{"compound": "Mg2O7Zn5", "space_group": "#160", "system": "neutral O vacancy (site 6 of 7), 42-atom cell, from the pure elements", "method": "r2SCAN+D4", "E_f [eV]": 4.79}
{"compound": "ordered Hf0.5Zr0.5GeO4", "space_group": "#82", "system": "neutral Li interstitial, 24-atom cell, from the pure elements", "method": "GGA-PBE", "remark": "doubtful: it includes the strain energy of another functional's geometry", "E_f [eV]": 1.69}
{"compound": "ScGa2AlN4", "space_group": "P3m1", "system": "neutral Al vacancy, 32-atom cell, from the pure elements", "method": "GGA-PBE", "remark": "doubtful", "E_f [eV]": 8.65}
{"compound": "CdI2-type nickel ditelluride", "system": "neutral Ni self-interstitial, 27-atom cell, Ni-rich", "method": "revPBE", "remark": "doubtful: it includes the strain energy of another functional's geometry", "E_f [eV]": 0.63}
{"compound": "ordered Al0.75In0.25P0.25As0.5Sb0.25", "space_group": "#38", "system": "neutral In on the Al site (next to 2 As, 2 P and 2 Sb), 32-atom cell, from the pure elements", "method": "r2SCAN+D4", "remark": "doubtful: it includes the strain energy of another functional's geometry", "E_f [eV]": 0.58}
{"compound": "As3SeZr2", "space_group": "#99", "system": "neutral H interstitial, 24-atom cell, from the pure elements", "method": "GGA-PBEsol", "E_f [eV]": 0.84}
{"compound": "ordered In0.5Al0.5N", "space_group": "#156", "system": "neutral N self-interstitial, 36-atom cell, from the pure elements", "method": "r²SCAN", "E_f [eV]": 2.87}
{"compound": "KLaO6Ti2", "space_group": "#123", "system": "neutral K vacancy, 40-atom cell, from the pure elements", "method": "GGA-PBEsol", "remark": "doubtful: it includes the strain energy of another functional's geometry", "E_f [eV]": 4.07}
{"compound": "CuPt-ordered In0.5Ga0.5As", "system": "neutral In vacancy, 28-atom cell, from the pure elements", "method": "GGA-PBEsol", "E_f [eV]": 2.94}
{"compound": "S2Se2SnW", "space_group": "#156", "system": "neutral S vacancy (next to 3 W), 24-atom cell, from the pure elements", "method": "rev-vdW-DF2", "E_f [eV]": 4.09}
{"compound": "BiSbSnTe4", "system": "neutral Bi on the Sn site in a sheet, 28-atom cell, from the pure elements", "method": "GGA-PBE", "E_f [eV]": 0.68}
{"compound": "ordered W0.5Mo0.5SSe", "space_group": "#187", "system": "neutral S vacancy, under -1.5% of biaxial strain in the (0001) plane (on the ordered crystal's own axes), 24-atom cell, from the pure elements", "method": "GGA-PBE", "remark": "doubtful: it includes the strain energy of another functional's geometry", "E_f [eV]": 2.80}
{"compound": "ordered Sn0.5Ge0.5Sb2Te4", "space_group": "#2", "system": "neutral Sb on the Te site (site 1 of 4), 28-atom cell, from the pure elements", "method": "GGA-PBEsol", "E_f [eV]": -0.18}
{"compound": "InSb (indium antimonide)", "system": "neutral Sb on the In site, 32-atom cell, In-rich", "method": "SevenNet-0 (machine-learned potential)", "E_f [eV]": 0.84}
{"compound": "Sb2Te3", "space_group": "R-3m", "system": "neutral Li interstitial, 35-atom cell, Sb-rich", "method": "DFT-LDA", "remark": "doubtful: it includes the strain energy of another functional's geometry", "E_f [eV]": -0.89}
{"compound": "AuSb2", "space_group": "Pa-3", "system": "neutral Au-on-Sb antisite, 24-atom cell, Au-rich", "method": "PET-OMat-S (machine-learned potential)", "E_f [eV]": 0.40}